First-principles data

r²SCAN+U gives orthorhombic cesium cerium chloride (CsCeCl3) (space group Pnma) a calculated density of 3.53 g/cm³, a decomposition energy ΔE_d (compound minus competing phases) of 97 meV atom⁻¹ and a N(E_F) of 0.74 per eV per atom.

DFT (r2SCAN) predicts that monoclinic copper scandium oxide (Cu3ScO6) (space group P2_1/c) has a calculated density of 5.57 g/cm³ and an energy of cohesion of 4.70 eV per atom.

r²SCAN+rVV10 gives orthorhombic magnesium ruthenium selenide (MgRu2Se5) (space group Pmn2_1) a calculated density of 6.79 g/cm³, a decomposition energy ΔE_d (compound minus competing phases) of 56 meV atom⁻¹ and an energy of cohesion of 4.31 eV per atom.

DFT (r2SCAN) predicts that SrIn2ZrN4 (space group P3m1) has a calculated density of 6.39 g/cm³, a decomposition energy ΔE_d (compound minus competing phases) of 30 meV atom⁻¹, an energy of cohesion of 4.74 eV per atom and a N(E_F) of 0.03 per eV per atom.

r²SCAN+rVV10 gives monoclinic FePdSnGeS4 (space group Pc) a calculated density of 5.11 g/cm³, a decomposition energy ΔE_d (compound minus competing phases) of 128 meV atom⁻¹ and an energy of cohesion of 4.06 eV per atom.

r²SCAN+rVV10 gives Mg3WP4 (space group P-1) a calculated density of 4.14 g/cm³, a decomposition energy ΔE_d (compound minus competing phases) of 117 meV atom⁻¹ and an energy of cohesion of 4.05 eV per atom.

r²SCAN+rVV10 gives monoclinic AlCrO3(PO4) (space group P2_1/c) (without spin polarization) a calculated density of 2.79 g/cm³ and an energy of cohesion of 5.44 eV per atom.

DFT (r2SCAN) predicts that Ca3TiOS4 (space group P4/mmm) has a calculated density of 3.02 g/cm³, a decomposition energy ΔE_d (compound minus competing phases) of 240 meV atom⁻¹ and an energy of cohesion of 5.05 eV per atom.

DFT (r2SCAN) gives triclinic hafnium tungsten nitride (Hf3WN6) (space group P-1) (without spin polarization) a calculated density of 10.81 g/cm³ and an energy of cohesion of 6.98 eV per atom.

r²SCAN+rVV10 predicts that NbRuS4 (space group Pm) has a calculated density of 4.70 g/cm³, a decomposition energy ΔE_d (compound minus competing phases) of 102 meV atom⁻¹ and an energy of cohesion of 5.18 eV per atom.

r²SCAN+U predicts that Rh2O3(II)-type Fe2O3 (space group Pbcn) has a calculated density of 5.38 g/cm³ and a decomposition energy ΔE_d (compound minus competing phases) of 58 meV atom⁻¹. When Fe2O3 (hexagonal, R-3c) is measured, the density is 5.25 g/cm³ (298 K).

r²SCAN+rVV10 predicts that monoclinic CuNbCO5 (space group C2/m) has a calculated density of 4.00 g/cm³, a decomposition energy ΔE_d (compound minus competing phases) of 142 meV atom⁻¹ and an energy of cohesion of 5.88 eV per atom.

DFT (r2SCAN) predicts that monoclinic Cu2Ge2O5 (space group C2) has a calculated density of 6.22 g/cm³, a decomposition energy ΔE_d (compound minus competing phases) of 62 meV atom⁻¹ and an energy of cohesion of 4.63 eV per atom.

r²SCAN+rVV10 predicts that zinc-blende thallium antimonide has a calculated density of 7.34 g/cm³, an energy of cohesion of 2.42 eV per atom and a N(E_F) of 0.074 per eV per atom.

DFT (r2SCAN) gives tetragonal yttrium protactinium zirconium oxide (YPaZr2O8) (space group I-4) a calculated density of 7.14 g/cm³, a decomposition energy ΔE_d (compound minus competing phases) of 38 meV atom⁻¹ and an energy of cohesion of 7.56 eV per atom.

r²SCAN+U gives 2H-cuprous ferrite a calculated density of 5.48 g/cm³ and a decomposition energy ΔE_d (compound minus competing phases) of 7 meV atom⁻¹. In experiments on CuFeO2 (delafossite, R-3m), the density is 5.41 g/cm³ (natural mineral).